1. CoPt₃ (space group #221), Pb replacing Pt (Pb(Pt)), 1 in 24: r2SCAN meta-GGA density of states within about 0.4 eV of the Fermi level 0.746 states/eV per atom, spin polarisation near the Fermi level -20.61 %, net spin moment of the cell 23.32 μB, largest spin moment on one atom 2.284 μB
2. TaNb₆C₂N₅ (space group #187): HISS+SOC density of states within about 0.4 eV of the Fermi level 0.281 states/eV per atom